{"formula": "sapphire (Al2O3)", "case": "magnesium substitutional on aluminum next to a vacancy on the aluminum sublattice (Mg_{Al}–V_{Al})", "xc": "DFT-HSE06", "remark": "Mg_Al–v_Al(+1) can rearrange into a lower defect; the host may rearrange around Mg_Al–v_Al(+1); Mg_Al–v_Al(0) can rearrange into a lower defect; Mg_Al–v_Al can rearrange into a lower defect", "transition level above valence band (+1/0) [eV]": 1.09, "transition level below conduction band (+1/0) [eV]": 7.02}
{"formula": "Al4Ga3AgBa2", "sg": "P-4m2, no. 115", "case": "neutral vacancy on the silver sublattice (V_{Ag}), Ag-rich", "xc": "DFT-r2SCAN", "unrelaxed formation energy [eV]": 1.14, "change of net moment [μB]": 0.0}
{"formula": "SnTe5", "sg": "C2/m, no. 12", "xc": "r2SCAN+rVV10", "layer thickness between outermost nuclei [Å]": 3.61, "layer strain when freed [%]": -0.2, "layer spacing in the crystal [Å]": 6.70, "shortest contact between layers [Å]": 3.88}
{"formula": "As2TeSe2", "sg": "C2/m, no. 12", "case": "(001) facet, As-terminated, with Se and Te beneath, from the bulk band edges", "xc": "DFT-HSE06", "ionization potential [eV]": 5.0}
{"formula": "Bi2PdCs2", "sg": "Cmcm, no. 63", "case": "(010) facet, Cs-terminated, with Cs and 2 Bi beneath, from the bulk band edges", "xc": "r2SCAN+rVV10", "electron affinity [eV]": 1.8}
{"formula": "V4Ba3O13", "sg": "C2/c, no. 15", "case": "(100) facet, Ba-terminated, with 2 O beneath, from the bulk band edges", "xc": "DFT-HSE06", "ionization potential [eV]": 6.6}
{"formula": "Mg2SrS3", "sg": "P-3m1, no. 164", "case": "magnesium self-interstitial (Mg_{i})", "xc": "DFT-HSE06", "remark": "further charges may be stable", "transition level above valence band (+2/+1) [eV]": 3.42, "transition level below conduction band (+2/+1) [eV]": 0.12, "transition level above valence band (+1/0) [eV]": 3.50, "transition level below conduction band (+1/0) [eV]": 0.03}
{"formula": "MoWZr", "sg": "Imma, no. 74", "case": "(110) facet, terminated by half a plane of WMo, with Zr beneath", "xc": "DFT-r2SCAN", "surface energy [J/m²]": 3.0}
{"formula": "beta-Y2Si2O7", "sg": "C2/m, no. 12", "case": "(111) facet, O-terminated, with YO beneath, from the bulk band edges", "xc": "DFT-HSE06", "ionization potential [eV]": 7.4}
{"formula": "NiSO4", "sg": "Cmcm", "case": "(112) surface, ending in O over O and O, from the bulk band edges", "xc": "r2SCAN+U", "ionization potential [eV]": 8.3}
{"formula": "α-SnSe", "case": "nitrogen substitutional on selenium (N_{Se})", "xc": "DFT-HSE06", "transition level above valence band (0/-1) [eV]": 0.00, "transition level below conduction band (0/-1) [eV]": 1.05}
{"formula": "γ-TeO2", "sg": "P212121, no. 19", "case": "(010) facet, Te-terminated, with O beneath", "xc": "DFT-r2SCAN", "tensile surface stress averaged over directions [N/m]": 0.3}
{"formula": "Lu4Hf3O12", "sg": "P-1", "case": "Zr on Lu's site, site 2i at 0.39 0.7 0.87", "xc": "r2SCAN with HSE06 band edges", "remark": "further charges may be stable", "transition level above valence band (+1/-1) [eV]": 5.24, "transition level below conduction band (+1/-1) [eV]": 0.96, "transition level above valence band (-1/-3) [eV]": 5.55, "transition level below conduction band (-1/-3) [eV]": 0.65}
{"formula": "SrZrP2O8", "sg": "P-1, no. 2", "case": "zirconium-on-strontium antisite (Zr_{Sr}), in the growth that favours it most", "xc": "r2SCAN with HSE06 band edges", "remark": "further charges may be stable", "formation energy with Fermi level at valence band top (charge +2) [eV]": -4.90, "formation energy with Fermi level at valence band top (charge +1) [eV]": -0.72, "formation energy with Fermi level at valence band top (charge 0) [eV]": 4.64}
{"formula": "Be12W", "sg": "I4/mmm, no. 139", "case": "(101) facet, terminated by half a plane of Be, with Be and 4 Be beneath", "xc": "DFT-r2SCAN", "work function [eV]": 4.7}
{"formula": "ordered Ba1.5Ca0.5Si", "sg": "Ibam, no. 72", "case": "nitrogen substitutional on silicon (N_{Si})", "xc": "r2SCAN with HSE06 band edges", "remark": "further charges may be stable", "unpaired electrons (charge 0)": 1}